Computed values

tetragonal MgSnO3 (magnesium tin oxide) (space group P4mm, No. 99), in the unit cell of MgGeO3 / PBE+D3(BJ) / mean distance to the closest neighbouring atom: 1.947 Å / mean distance d_avg of the 5 nearest atoms from the Sn site: 1.943 Å
rhombohedral Ir4GeSi3 (space group R3, No. 146), in the unit cell of Co4GeSi3 / DFT (PBEsol) / mean distance to the closest neighbouring atom: 2.338 Å / mean distance d_avg of the 13 nearest atoms from the Ir site: 2.553 Å
orthorhombic Co2C (cobalt carbide) (space group Pnnm, No. 58), +1.5% [001]/[010] shear strain / DFT (r2SCAN) / mean distance to the closest neighbouring atom: 1.880 Å / minimum distance from C to its nearest neighbors: 1.880 Å / maximum distance from C to its first-shell neighbors: 1.895 Å
Mo3SnS8 (molybdenum tin sulfide), sheet / PBE+D3(BJ) / mean distance to the closest neighbouring atom: 2.413 Å / distance between the outermost atomic planes: 8.921 Å / a: 3.300 Å / lattice parameter b: 6.025 Å / d_avg (S site to first-shell neighbours): 2.621 Å